{"formula": "KMg(NH)(NH₂)", "sg": "Pnma, orthorhombic", "xc": "r²SCAN", "density of states effective mass for electrons [m_e]": 0.43, "effective density of states for electrons at T = 300 K [cm^-3]": 7e+18, "ΔE to next CB [eV]": 1.18, "hole effective mass m_h* [m_e]": 1.9, "density-of-states mass m_d* for holes [m_e]": 5.8, "effective density of states for holes at T = 300 K [cm^-3]": 3.5e+20}
{"formula": "strontium gold scandium telluride SrAuScTe₃", "sg": "Pnma, orthorhombic", "xc": "r2SCAN+rVV10", "density of states effective mass for electrons [m_e]": 2.1, "effective density of states for electrons at T = 300 K [cm^-3]": 7.4e+19, "ΔE to next CB [eV]": 0.00, "hole effective mass m_h* [m_e]": 0.40, "density-of-states mass m_d* for holes [m_e]": 0.55, "effective density of states for holes at T = 300 K [cm^-3]": 1e+19}
{"formula": "RbHBrF", "sg": "Cm, monoclinic", "xc": "r2SCAN+rVV10", "density of states effective mass for electrons [m_e]": 0.41, "effective density of states for electrons at T = 300 K [cm^-3]": 6.5e+18, "ΔE to next CB [eV]": 1.86, "hole effective mass m_h* [m_e]": 3.9, "density-of-states mass m_d* for holes [m_e]": 4.7, "effective density of states for holes at T = 300 K [cm^-3]": 2.5e+20}
{"formula": "silver magnesium plutonium oxide AgMg₂PuO₆", "sg": "R3, rhombohedral", "xc": "r²SCAN", "density of states effective mass for electrons [m_e]": 4.1, "effective density of states for electrons at T = 300 K [cm^-3]": 2e+20, "separation between the lowest conduction band and the next one of the same spin [eV]": 0.15, "hole effective mass m_h* [m_e]": 8.7, "density-of-states mass m_d* for holes [m_e]": 16, "effective density of states for holes at T = 300 K [cm^-3]": 1.6e+21}
{"formula": "C26H26BrN3O3", "sg": "P1", "xc": "r2SCAN+rVV10", "density of states effective mass for electrons [m_e]": 15, "effective density of states for electrons at T = 300 K [cm^-3]": 1.4e+21, "ΔE to next CB [eV]": 1.55, "hole effective mass m_h* [m_e]": 19, "density-of-states mass m_d* for holes [m_e]": 7.7, "effective density of states for holes at T = 300 K [cm^-3]": 5.3e+20}
{"formula": "rubidium technetium fluoride Rb₂TcF₇", "sg": "Pmmn, orthorhombic", "xc": "r²SCAN", "density of states effective mass for electrons [m_e]": 34, "effective density of states for electrons at T = 300 K [cm^-3]": 5.1e+21, "separation between the lowest conduction band and the next one of the same spin [eV]": 0.00, "density-of-states mass m_d* for holes [m_e]": 28, "effective density of states for holes at T = 300 K [cm^-3]": 3.8e+21, "spacing between the uppermost valence band and the next one of like spin [eV]": 0.00}
{"formula": "C₉H₉N₃O₆", "sg": "P1̄, triclinic", "xc": "r2SCAN+rVV10", "density of states effective mass for electrons [m_e]": 6.2, "effective density of states for electrons at T = 300 K [cm^-3]": 3.9e+20, "ΔE to next CB [eV]": 0.29, "hole effective mass m_h* [m_e]": 10, "density-of-states mass m_d* for holes [m_e]": 9.9, "effective density of states for holes at T = 300 K [cm^-3]": 7.8e+20}
{"formula": "BaMg2N2", "sg": "I4/mmm", "xc": "r²SCAN", "density of states effective mass for electrons [m_e]": 1.1, "effective density of states for electrons at T = 300 K [cm^-3]": 2.9e+19, "ΔE to next CB [eV]": 0.15, "hole effective mass m_h* [m_e]": 1.0, "density-of-states mass m_d* for holes [m_e]": 2.5, "effective density of states for holes at T = 300 K [cm^-3]": 1e+20}
{"formula": "rubidium copper manganese chloride RbCuMnCl₅", "sg": "C2/c, monoclinic", "xc": "r2SCAN+U+rVV10", "density of states effective mass for electrons [m_e]": 2.5, "effective density of states for electrons at T = 300 K [cm^-3]": 9.8e+19, "separation between the lowest conduction band and the next one of the same spin [eV]": 0.00, "E_CBM(opposite spin) − E_CBM [eV]": 3.53, "hole effective mass m_h* [m_e]": 0.91, "density-of-states mass m_d* for holes [m_e]": 1.5}
{"formula": "potassium barium manganese chloride KBaMnCl₅", "sg": "C2/c, monoclinic", "xc": "r2SCAN+U+rVV10", "density of states effective mass for electrons [m_e]": 0.30, "effective density of states for electrons at T = 300 K [cm^-3]": 4.1e+18, "separation between the lowest conduction band and the next one of the same spin [eV]": 1.10, "E_CBM(opposite spin) − E_CBM [eV]": 0.32, "hole effective mass m_h* [m_e]": 6.7, "density-of-states mass m_d* for holes [m_e]": 3.3}
{"formula": "CaMo₃(BO₃)₄", "sg": "C2, monoclinic", "xc": "r2SCAN+U", "density of states effective mass for electrons [m_e]": 5.1, "effective density of states for electrons at T = 300 K [cm^-3]": 2.9e+20, "separation between the lowest conduction band and the next one of the same spin [eV]": 3.11, "E_CBM(opposite spin) − E_CBM [eV]": 1.25, "hole effective mass m_h* [m_e]": 5.7, "density-of-states mass m_d* for holes [m_e]": 5.4}
{"formula": "NiSbO₂", "sg": "C222₁, orthorhombic", "xc": "r2SCAN+U", "density of states effective mass for electrons [m_e]": 0.35, "effective density of states for electrons at T = 300 K [cm^-3]": 5.2e+18, "separation between the lowest conduction band and the next one of the same spin [eV]": 1.50, "hole effective mass m_h* [m_e]": 1.0, "density-of-states mass m_d* for holes [m_e]": 3.4, "effective density of states for holes at T = 300 K [cm^-3]": 1.6e+20}
{"formula": "bismuth orthoborate", "sg": "Pna2₁, orthorhombic", "xc": "r²SCAN", "density of states effective mass for electrons [m_e]": 1.7, "effective density of states for electrons at T = 300 K [cm^-3]": 5.7e+19, "ΔE to next CB [eV]": 0.27, "hole effective mass m_h* [m_e]": 1.7, "density-of-states mass m_d* for holes [m_e]": 3.3, "effective density of states for holes at T = 300 K [cm^-3]": 1.5e+20}
{"formula": "Cs3RbRu2O8", "sg": "P-3m1", "xc": "r²SCAN", "density of states effective mass for electrons [m_e]": 15, "effective density of states for electrons at T = 300 K [cm^-3]": 1.5e+21, "separation between the lowest conduction band and the next one of the same spin [eV]": 0.01, "hole effective mass m_h* [m_e]": 29, "density-of-states mass m_d* for holes [m_e]": 18, "effective density of states for holes at T = 300 K [cm^-3]": 1.9e+21}
{"formula": "chromium hafnium tantalum oxide CrHfTaO₆", "sg": "P4₂nm, tetragonal", "xc": "r2SCAN+U", "density of states effective mass for electrons [m_e]": 1.4, "effective density of states for electrons at T = 300 K [cm^-3]": 4.2e+19, "separation between the lowest conduction band and the next one of the same spin [eV]": 0.32, "hole effective mass m_h* [m_e]": 7.0, "density-of-states mass m_d* for holes [m_e]": 10, "effective density of states for holes at T = 300 K [cm^-3]": 8.3e+20}
{"formula": "magnesium zinc telluride MgZnTe₂", "sg": "Pmn2₁, orthorhombic", "xc": "r2SCAN+rVV10", "density of states effective mass for electrons [m_e]": 0.27, "effective density of states for electrons at T = 300 K [cm^-3]": 3.5e+18, "ΔE to next CB [eV]": 0.00, "hole effective mass m_h* [m_e]": 0.91, "density-of-states mass m_d* for holes [m_e]": 1.1, "effective density of states for holes at T = 300 K [cm^-3]": 3e+19}
{"formula": "Na₃Eu₂(BO₃)₃", "sg": "Amm2, orthorhombic", "xc": "r²SCAN", "density of states effective mass for electrons [m_e]": 18, "effective density of states for electrons at T = 300 K [cm^-3]": 1.9e+21, "separation between the lowest conduction band and the next one of the same spin [eV]": 0.00, "hole effective mass m_h* [m_e]": 13, "density-of-states mass m_d* for holes [m_e]": 13, "effective density of states for holes at T = 300 K [cm^-3]": 1.1e+21}
{"formula": "C₁₄H₁₆F₃NO₂", "sg": "P1̄, triclinic", "xc": "r2SCAN+rVV10", "density of states effective mass for electrons [m_e]": 6.8, "effective density of states for electrons at T = 300 K [cm^-3]": 4.5e+20, "ΔE to next CB [eV]": 0.05, "hole effective mass m_h* [m_e]": 18, "density-of-states mass m_d* for holes [m_e]": 11, "effective density of states for holes at T = 300 K [cm^-3]": 9.6e+20}
{"formula": "IrF3", "sg": "Fd-3m", "xc": "r²SCAN", "density of states effective mass for electrons [m_e]": 7.9, "effective density of states for electrons at T = 300 K [cm^-3]": 5.5e+20, "ΔE to next CB [eV]": 0.00, "hole effective mass m_h* [m_e]": 4.7, "density-of-states mass m_d* for holes [m_e]": 13, "effective density of states for holes at T = 300 K [cm^-3]": 1.1e+21}
{"formula": "Cu3Mo2O9", "sg": "P-1", "xc": "r²SCAN", "density of states effective mass for electrons [m_e]": 12, "effective density of states for electrons at T = 300 K [cm^-3]": 1.1e+21, "separation between the lowest conduction band and the next one of the same spin [eV]": 0.00, "hole effective mass m_h* [m_e]": 15, "density-of-states mass m_d* for holes [m_e]": 11, "effective density of states for holes at T = 300 K [cm^-3]": 9.2e+20}
{"formula": "strontium calcium sulfide SrCaS₆", "sg": "C2, monoclinic", "xc": "r²SCAN", "density of states effective mass for electrons [m_e]": 1.0, "effective density of states for electrons at T = 300 K [cm^-3]": 2.5e+19, "ΔE to next CB [eV]": 0.06, "hole effective mass m_h* [m_e]": 0.81, "density-of-states mass m_d* for holes [m_e]": 0.79, "effective density of states for holes at T = 300 K [cm^-3]": 1.8e+19}
{"formula": "VBr₂·2H₂O", "sg": "C2/m, monoclinic", "xc": "r2SCAN+U+rVV10", "density of states effective mass for electrons [m_e]": 3.6, "effective density of states for electrons at T = 300 K [cm^-3]": 1.7e+20, "separation between the lowest conduction band and the next one of the same spin [eV]": 0.61, "hole effective mass m_h* [m_e]": 46, "density-of-states mass m_d* for holes [m_e]": 18, "effective density of states for holes at T = 300 K [cm^-3]": 1.9e+21}
{"formula": "KZnBP2O8", "sg": "C2/c", "xc": "r²SCAN", "density of states effective mass for electrons [m_e]": 0.60, "effective density of states for electrons at T = 300 K [cm^-3]": 1.2e+19, "ΔE to next CB [eV]": 1.27, "hole effective mass m_h* [m_e]": 8.4, "density-of-states mass m_d* for holes [m_e]": 8.4, "effective density of states for holes at T = 300 K [cm^-3]": 6.1e+20}
{"formula": "sodium osmium bromide NaOsBr₆", "sg": "C2/c, monoclinic", "xc": "r2SCAN+rVV10", "density of states effective mass for electrons [m_e]": 3.6, "effective density of states for electrons at T = 300 K [cm^-3]": 1.7e+20, "separation between the lowest conduction band and the next one of the same spin [eV]": 0.00, "hole effective mass m_h* [m_e]": 2.7, "density-of-states mass m_d* for holes [m_e]": 4.9, "effective density of states for holes at T = 300 K [cm^-3]": 2.7e+20}
{"formula": "BaNi(PO₄)₂", "sg": "C2/m, monoclinic", "xc": "r2SCAN+U", "density of states effective mass for electrons [m_e]": 5.2, "effective density of states for electrons at T = 300 K [cm^-3]": 3e+20, "ΔE to next CB [eV]": 0.38, "hole effective mass m_h* [m_e]": 5.2, "density-of-states mass m_d* for holes [m_e]": 11, "effective density of states for holes at T = 300 K [cm^-3]": 9.7e+20}
{"formula": "Cs2PbSn2S4", "sg": "C2/m", "xc": "r2SCAN+rVV10", "density of states effective mass for electrons [m_e]": 0.76, "effective density of states for electrons at T = 300 K [cm^-3]": 1.7e+19, "ΔE to next CB [eV]": 0.40, "hole effective mass m_h* [m_e]": 0.73, "density-of-states mass m_d* for holes [m_e]": 4.0, "effective density of states for holes at T = 300 K [cm^-3]": 2e+20}
{"formula": "BaHgGeSe₄", "sg": "Ama2, orthorhombic", "xc": "r2SCAN+rVV10", "density of states effective mass for electrons [m_e]": 0.47, "effective density of states for electrons at T = 300 K [cm^-3]": 8e+18, "ΔE to next CB [eV]": 0.79, "hole effective mass m_h* [m_e]": 0.80, "density-of-states mass m_d* for holes [m_e]": 1.0, "effective density of states for holes at T = 300 K [cm^-3]": 2.6e+19}
{"formula": "Li(H₂Se)(SeH)", "sg": "C2/m, monoclinic", "xc": "r2SCAN+rVV10", "density of states effective mass for electrons [m_e]": 0.45, "effective density of states for electrons at T = 300 K [cm^-3]": 7.6e+18, "ΔE to next CB [eV]": 0.31, "hole effective mass m_h* [m_e]": 1.3, "density-of-states mass m_d* for holes [m_e]": 5.9, "effective density of states for holes at T = 300 K [cm^-3]": 3.6e+20}
{"formula": "C₁₅H₁₃NO₅", "sg": "P1, triclinic", "xc": "r2SCAN+rVV10", "density of states effective mass for electrons [m_e]": 11, "effective density of states for electrons at T = 300 K [cm^-3]": 9.7e+20, "ΔE to next CB [eV]": 0.09, "hole effective mass m_h* [m_e]": 22, "density-of-states mass m_d* for holes [m_e]": 11, "effective density of states for holes at T = 300 K [cm^-3]": 8.9e+20}
{"formula": "C₁₀H₂₃NO₄", "sg": "P1̄, triclinic", "xc": "r2SCAN+rVV10", "density of states effective mass for electrons [m_e]": 4.2, "effective density of states for electrons at T = 300 K [cm^-3]": 2.1e+20, "ΔE to next CB [eV]": 0.14, "density-of-states mass m_d* for holes [m_e]": 23, "effective density of states for holes at T = 300 K [cm^-3]": 2.8e+21, "energy separation between the two highest valence bands [eV]": 0.01}
{"formula": "lithium barium plutonium oxide LiBaPuO₃", "sg": "P2₁/m, monoclinic", "xc": "r²SCAN", "density of states effective mass for electrons [m_e]": 1.0, "effective density of states for electrons at T = 300 K [cm^-3]": 2.6e+19, "separation between the lowest conduction band and the next one of the same spin [eV]": 0.24, "hole effective mass m_h* [m_e]": 13, "density-of-states mass m_d* for holes [m_e]": 16, "effective density of states for holes at T = 300 K [cm^-3]": 1.6e+21}
{"formula": "Li₂LaCeO₂Se₂", "sg": "P4mm, tetragonal", "xc": "r²SCAN", "density of states effective mass for electrons [m_e]": 6.1, "effective density of states for electrons at T = 300 K [cm^-3]": 3.8e+20, "separation between the lowest conduction band and the next one of the same spin [eV]": 0.00, "density-of-states mass m_d* for holes [m_e]": 15, "effective density of states for holes at T = 300 K [cm^-3]": 1.5e+21, "spacing between the uppermost valence band and the next one of like spin [eV]": 0.03}